Relaxed structures from a DFT study of interstitial H near the interface of Al2O3 on Ge(001)

They can include metastable forms and reference structures, such as a clean host or a free molecule. Learned potentials proposed many of the starting structures, and made any amorphous part.

A periodic cell (Al52Ge96H5O90, charge -1), relaxed in HSE06:
243
Lattice="11.3521 0 0 0 11.3521 0 0.9681 0.4424 29.8057" pbc="T T T"
O 8.533 8.722 0.114
Ge 4.372 4.214 0.525
Ge 4.999 10.569 0.476
Ge 2.054 1.964 0.566
Ge 7.469 1.421 0.696
Ge 10.59 4.876 0.759
Ge 1.068 6.542 0.826
Ge 7.456 7.443 0.848
Ge 9.877 9.701 0.883
Ge 3.347 0.328 1.937
Ge 5.969 2.928 1.943
Ge 0.301 3.045 1.957
Ge 3.069 5.745 1.979
Ge 5.835 8.8 2.009
Ge 8.842 5.856 2.123
Ge 0.243 8.477 2.087
Ge 8.778 0.068 2.195
Ge 1.754 10.127 3.239
Ge 10.284 1.557 3.405
Ge 7.334 4.41 3.386
Ge 4.466 7.258 3.354
Ge 4.641 1.599 3.536
Ge 1.759 4.32 3.495
Ge 10.189 7.238 3.636
Ge 7.342 10.012 3.559
Ge 0.367 0.141 4.794
Ge 8.802 2.982 4.794
Ge 5.937 5.861 4.797
Ge 3.085 8.693 4.779
Ge 5.992 0.137 4.934
Ge 3.167 2.958 4.929
Ge 0.316 5.76 4.892
Ge 8.777 8.659 4.989
Ge 1.736 1.529 6.303
Ge 7.426 1.577 6.29
Ge 4.566 4.439 6.275
Ge 10.216 4.369 6.267
Ge 7.348 7.21 6.317
Ge 1.702 7.259 6.255
Ge 4.524 10.06 6.257
Ge 10.261 10.117 6.267
Ge 3.151 0.115 7.707
Ge 8.853 0.172 7.702
Ge 0.284 2.966 7.682
Ge 5.986 3.004 7.683
Ge 8.811 5.794 7.688
Ge 3.136 5.85 7.675
Ge 0.281 8.659 7.685
Ge 5.941 8.667 7.692
Ge 4.573 1.562 9.108
Ge 10.245 1.581 9.138
Ge 1.708 4.412 9.087
Ge 7.414 4.389 9.113
Ge 10.215 7.229 9.119
Ge 4.539 7.255 9.105
Ge 1.709 10.068 9.091
Ge 7.399 10.088 9.088
Ge 6.029 0.178 10.537
Ge 11.687 0.16 10.5
Ge 3.099 2.958 10.502
Ge 5.994 5.841 10.467
Ge 11.659 5.822 10.546
Ge 3.101 8.651 10.502
Ge 8.79 8.66 10.527
Ge 8.813 2.983 10.551
Ge 4.561 4.414 11.816
Ge 4.534 10.087 11.849
Ge 10.242 10.124 11.869
Ge 1.702 1.55 11.996
Ge 7.448 1.575 12.024
Ge 10.267 4.359 11.967
Ge 7.358 7.228 11.953
Ge 1.707 7.277 11.981
Ge 5.931 3.062 13.297
Ge 3.184 5.789 13.271
Ge 8.848 5.817 13.326
Ge 5.867 8.671 13.296
Ge 11.636 8.786 13.341
Ge 3.171 11.453 13.345
Ge 8.981 11.528 13.405
Ge 11.571 2.875 13.471
Ge 7.361 10.111 14.556
Ge 4.644 1.514 14.709
Ge 1.799 4.343 14.666
Ge 7.433 4.377 14.744
Ge 10.193 7.356 14.698
Ge 4.464 7.237 14.775
Ge 1.661 10.212 14.855
Ge 10.127 1.641 15.159
Ge 6.466 0.518 15.929
Ge 11.764 5.938 15.855
Ge 6.26 6.09 16.016
Ge 8.526 8.617 16.031
Ge 3.093 2.784 16.114
Ge 2.75 8.421 16.141
Ge 7.893 2.543 16.326
Ge 0.605 0.43 16.549
O 7.489 7.248 16.654
O 1.47 7.159 16.809
H 11.063 5.25 17.032
O 1.764 1.912 17.088
O 6.386 3.171 17.344
H 5.99 11.535 17.33
O 9.011 9.588 17.36
O 3.565 9.116 17.471
O 3.589 3.546 17.634
O 5.812 5.851 17.747
O 11.928 10.666 17.844
O 8.73 2.437 17.95
O 6.405 9.126 18.155
Al 5.28 4.196 18.402
Al 1.825 3.265 18.551
Al 1.066 6.815 18.602
Al 6.586 7.372 18.581
O 11.392 3.433 18.729
Al 4.737 9.151 18.712
O 1.859 5.226 18.781
Al 7.136 2.359 18.938
O 5.873 1.197 19.025
Al 8.372 9.385 19.001
O 10.783 6.301 19.289
O 1.369 8.318 19.314
Al 9.992 2.353 19.35
O 8.14 7.598 19.394
Al 11.765 9.785 19.379
O 5.064 7.679 19.628
O 6.641 3.848 19.748
O 10.099 9.159 19.742
O 4.402 4.713 19.836
O 10.966 1.079 19.915
O 4.408 10.397 19.928
Al 11.163 4.693 19.999
O 7.606 10.54 20.103
Al 5.974 11.292 20.138
O 8.268 1.787 20.248
O 2.42 3.05 20.226
Al 2.745 4.944 20.346
Al 9.815 7.477 20.319
O 9.764 3.793 20.597
O 1.312 10.627 20.748
Al 5.648 4.348 21.137
Al 3.034 10.449 21.103
O 1.044 5.044 21.223
O 3.033 6.525 21.192
Al 4.579 7.468 21.329
H 9.831 11.064 21.359
Al 11.378 0.445 21.501
Al 8.437 3.069 21.499
Al 8.255 11.576 21.506
O 5.701 6.046 21.67
O 11.165 7.418 21.722
O 6.276 0.446 21.825
Al 2.567 2.309 21.841
O 8.794 6.989 21.821
Al 1.411 6.663 21.906
O 3.42 0.644 21.991
O 3.496 8.969 22.017
O 4.61 3.245 22.064
O 6.184 8.377 22.21
O 0.86 1.832 22.349
O 7.324 4.165 22.325
Al 7.104 6.873 22.282
O 8.779 1.664 22.552
O 8.233 10.281 22.894
Al 4.945 0.653 22.956
Al 10.056 7.119 23.063
O 11.245 10.879 23.188
O 2.537 3.208 23.446
Al 6.678 9.602 23.357
O 1.657 6.728 23.587
Al 4.264 3.412 23.771
Al 3.817 9.068 23.759
O 5.115 10.389 23.756
Al 9.72 10.257 23.924
Al 0.855 2.64 24.027
O 7.384 6.38 23.97
Al 7.095 4.514 24.078
O 10.363 5.786 24.241
O 9.972 8.465 24.2
O 4.814 1.793 24.3
Al 8.858 1.817 24.26
O 10.274 2.878 24.424
O 4.408 7.615 24.445
O 5.273 4.735 24.508
Al 1.025 10.899 24.539
O 7.36 2.715 24.588
Al 12.109 5.909 24.723
O 2.592 10.022 24.662
O 7.017 8.964 25.018
O 9.056 11.569 25.012
O 1.303 1.215 25.071
O 0.855 4.219 25.173
Al 9.928 4.377 25.382
Al 4.873 6.3 25.436
Al 7.634 7.319 25.451
O 11.271 10.027 25.634
O 8.145 4.677 25.668
Al 10.716 8.254 25.947
Al 5.179 1.432 26.029
O 12.007 6.961 26.149
O 6.574 11.67 26.194
Al 7.301 3.202 26.331
O 9.046 7.594 26.447
Al 6.411 9.929 26.414
Al 3.219 10.137 26.389
O 3.717 0.569 26.469
O 6.314 6.759 26.522
Al 2.108 1.422 26.741
O 2.741 3.081 26.682
O 3.735 5.852 26.723
Al 8.406 11.655 26.727
O 5.663 2.927 26.82
O 8.494 2.115 26.95
Al 0.894 3.814 26.949
O 10.435 4.024 27.043
O 2.736 8.497 26.994
O 4.843 9.602 27.046
Al 2.123 6.821 27.274
O 1.704 10.969 27.268
O 7.928 9.949 27.391
Al 11.271 10.546 27.439
O 11.931 2.15 27.506
Al 3.413 4.34 27.635
O 9.99 11.72 27.587
O 10.701 8.883 27.679
Al 10.133 2.248 27.772
O 1.738 5.072 27.877
Al 8.984 8.631 27.967
Al 6.372 6.781 28.321
Al 3.858 8.602 28.459
O 7.981 7.447 28.933
H 5.504 10.52 28.938
O 6.256 5.166 28.957
O 2.535 7.295 28.988
Al 2.129 11.03 29.026
O 2.589 1.347 29.07
O 5.224 7.761 29.088
H 10.976 5.025 29.196
O 11.764 10.769 29.322
O 9.598 2.577 29.441
O 3.933 3.771 29.398
O 3.266 9.89 29.507
O 7.289 0.742 29.731

A periodic cell (Al52Ge96H5O90, net moment 1 μB), relaxed in HSE06:
243
Lattice="11.3521 0 0 0 11.3521 0 0.9681 0.4424 29.8057" pbc="T T T"
O 8.536 8.711 0.102
Ge 2.052 1.957 0.547
Ge 4.373 4.208 0.516
Ge 5.002 10.567 0.462
Ge 7.467 1.42 0.683
Ge 10.591 4.872 0.748
Ge 1.069 6.537 0.817
Ge 7.457 7.434 0.843
Ge 9.877 9.695 0.875
Ge 3.345 0.322 1.921
Ge 5.968 2.923 1.935
Ge 0.301 3.039 1.941
Ge 3.07 5.74 1.969
Ge 5.836 8.797 1.996
Ge 8.844 5.849 2.115
Ge 0.243 8.471 2.079
Ge 8.776 0.064 2.181
Ge 1.754 10.123 3.226
Ge 4.467 7.255 3.341
Ge 10.285 1.552 3.39
Ge 7.335 4.405 3.376
Ge 4.637 1.594 3.523
Ge 1.758 4.314 3.482
Ge 7.341 10.008 3.546
Ge 10.188 7.232 3.627
Ge 0.366 0.137 4.78
Ge 8.805 2.977 4.781
Ge 5.936 5.857 4.784
Ge 3.085 8.69 4.765
Ge 5.99 0.131 4.921
Ge 3.166 2.954 4.918
Ge 0.315 5.753 4.88
Ge 8.776 8.654 4.978
Ge 1.703 7.254 6.238
Ge 4.522 10.054 6.246
Ge 1.735 1.524 6.29
Ge 7.427 1.571 6.273
Ge 4.567 4.436 6.262
Ge 10.217 4.362 6.257
Ge 7.347 7.205 6.305
Ge 10.259 10.114 6.254
Ge 8.85 0.167 7.69
Ge 0.287 2.96 7.674
Ge 5.99 2.999 7.666
Ge 3.137 5.849 7.662
Ge 8.809 5.788 7.676
Ge 0.281 8.656 7.667
Ge 5.938 8.658 7.682
Ge 3.151 11.464 7.695
Ge 4.578 1.558 9.09
Ge 10.245 1.574 9.126
Ge 1.716 4.409 9.074
Ge 7.414 4.381 9.101
Ge 4.54 7.244 9.1
Ge 10.215 7.227 9.099
Ge 1.709 10.06 9.076
Ge 7.391 10.085 9.075
Ge 6.019 0.171 10.528
Ge 3.124 2.966 10.49
Ge 8.81 2.971 10.54
Ge 5.992 5.823 10.467
Ge 11.657 5.819 10.523
Ge 3.102 8.65 10.492
Ge 8.784 8.655 10.507
Ge 11.689 11.505 10.491
Ge 4.58 4.397 11.844
Ge 4.524 10.083 11.848
Ge 10.263 4.36 11.941
Ge 7.356 7.223 11.935
Ge 10.234 10.118 11.851
Ge 1.73 1.543 11.963
Ge 7.43 1.577 12.014
Ge 1.709 7.266 11.956
Ge 3.18 5.784 13.264
Ge 8.846 5.812 13.314
Ge 5.877 8.671 13.285
Ge 11.613 8.762 13.312
Ge 11.6 2.888 13.425
Ge 5.939 3.031 13.354
Ge 3.197 11.489 13.357
Ge 8.924 11.495 13.389
Ge 7.294 10.142 14.591
Ge 1.808 4.334 14.665
Ge 4.479 7.227 14.749
Ge 10.189 7.34 14.694
Ge 4.736 1.418 14.798
Ge 7.5 4.339 14.765
Ge 1.665 10.183 14.785
Ge 10.199 1.572 15.048
Ge 11.757 5.92 15.85
Ge 6.294 6.084 15.999
Ge 8.523 8.631 15.998
Ge 3.122 2.767 16.089
Ge 2.736 8.4 16.12
Ge 6.34 11.593 16.312
Ge 7.769 2.392 16.356
Ge 0.666 0.42 16.556
O 7.477 7.276 16.668
O 1.462 7.151 16.803
H 11.064 5.238 17.035
O 1.783 1.895 17.088
O 9.012 9.601 17.337
O 6.324 3.086 17.413
O 3.491 9.139 17.462
O 3.599 3.524 17.641
O 5.816 5.862 17.73
O 0.59 10.681 17.86
O 8.731 2.446 17.953
O 6.332 9.165 18.122
H 5.231 1.207 18.443
Al 5.263 4.256 18.408
Al 1.847 3.278 18.543
Al 6.595 7.42 18.545
Al 1.076 6.812 18.596
O 11.413 3.431 18.721
Al 4.676 9.125 18.686
O 1.872 5.224 18.782
Al 7.195 2.463 18.969
Al 8.469 9.399 18.995
O 5.845 1.24 19.181
Al 10.021 2.365 19.325
O 10.791 6.298 19.284
O 1.398 8.309 19.317
O 8.146 7.642 19.374
Al 11.803 9.777 19.384
O 5.059 7.683 19.62
O 6.638 3.922 19.729
O 10.141 9.153 19.736
O 10.934 1.072 19.925
O 4.398 4.724 19.854
O 4.393 10.412 19.892
Al 11.175 4.692 19.994
O 7.648 10.553 20.067
O 2.433 3.042 20.22
Al 5.998 11.149 20.196
O 8.199 1.801 20.282
Al 9.83 7.472 20.321
Al 2.742 4.946 20.36
O 9.773 3.776 20.577
O 1.319 10.637 20.745
Al 3.031 10.453 21.114
Al 5.665 4.371 21.153
O 1.049 5.04 21.224
O 3.033 6.531 21.194
Al 4.581 7.471 21.329
H 9.834 11.039 21.348
Al 11.37 0.445 21.512
Al 8.477 3.064 21.538
Al 8.28 11.57 21.529
O 5.709 6.065 21.677
O 11.168 7.414 21.716
O 6.279 0.397 21.825
Al 2.56 2.302 21.839
O 8.801 6.988 21.802
Al 1.413 6.664 21.91
O 3.433 0.646 21.981
O 3.514 8.98 22.008
O 4.654 3.237 22.062
O 6.205 8.406 22.185
O 0.86 1.835 22.343
O 7.347 4.173 22.313
Al 7.114 6.896 22.279
O 8.817 1.649 22.564
O 8.247 10.278 22.899
Al 4.947 0.646 22.968
Al 10.056 7.114 23.061
O 11.248 10.881 23.183
O 2.554 3.208 23.428
Al 6.689 9.602 23.372
O 1.661 6.736 23.587
Al 4.282 3.409 23.766
Al 3.819 9.065 23.762
O 5.118 10.385 23.76
Al 0.866 2.647 24.031
O 7.403 6.392 23.958
Al 9.737 10.251 23.951
Al 7.107 4.524 24.071
O 10.371 5.779 24.228
O 9.974 8.455 24.196
O 4.822 1.788 24.301
Al 8.87 1.816 24.283
O 10.282 2.885 24.418
O 4.424 7.605 24.413
O 5.287 4.738 24.494
Al 1.028 10.903 24.541
O 7.368 2.723 24.568
Al 12.116 5.909 24.721
O 2.591 10.02 24.654
O 7.024 8.962 25.022
O 9.055 11.564 25.017
O 1.312 1.219 25.064
O 0.874 4.218 25.162
Al 9.929 4.382 25.379
Al 4.877 6.3 25.43
Al 7.641 7.315 25.454
O 11.251 10.034 25.617
O 8.147 4.685 25.657
Al 10.717 8.248 25.949
Al 5.18 1.427 26.036
O 12.007 6.958 26.144
O 6.577 11.667 26.197
Al 7.302 3.206 26.318
O 9.052 7.59 26.447
Al 6.416 9.925 26.422
Al 3.218 10.135 26.388
O 3.717 0.564 26.466
O 6.316 6.755 26.512
Al 2.113 1.422 26.749
O 2.747 3.081 26.675
O 3.734 5.85 26.708
Al 8.406 11.653 26.734
O 5.668 2.927 26.809
O 8.508 2.12 26.913
Al 0.9 3.816 26.942
O 10.443 4.032 27.032
O 2.737 8.492 26.981
O 4.843 9.595 27.033
Al 2.125 6.818 27.271
O 1.698 10.964 27.253
O 7.934 9.944 27.392
Al 11.267 10.55 27.438
O 11.93 2.152 27.495
Al 3.418 4.341 27.63
O 9.987 11.724 27.589
O 10.707 8.885 27.671
Al 10.135 2.254 27.764
O 1.743 5.072 27.87
Al 8.991 8.627 27.974
Al 6.374 6.776 28.316
Al 3.86 8.596 28.453
O 6.249 5.158 28.941
O 7.983 7.438 28.927
H 5.504 10.518 28.924
O 2.589 1.344 29.043
O 2.539 7.293 28.98
Al 2.127 11.025 29.016
O 5.228 7.76 29.078
H 10.975 5.027 29.184
O 11.763 10.768 29.314
O 9.585 2.587 29.424
O 3.934 3.765 29.388
O 3.268 9.89 29.492
O 7.288 0.743 29.711
